Calculated properties

Q: What does r2SCAN meta-GGA give for In3Se4 [P-3m1]?
A: The magnetic moment per atom is 0.00 μB per atom.

Q: What does r2SCAN+U give for ilmenite CdSnO3?
A: The formation energy is -1.73 eV per atom.

Q: What does r2SCAN meta-GGA give for SnGeO4 [No. 109]?
A: The magnetic moment per atom is 0.00 μB per atom.

Q: What does the bands' velocities (r2SCAN, with PBEsol's spin-orbit correction) give for Ta2NbC2 [No. 15]?
A: The ħω_p (r²SCAN) is 4.19 eV.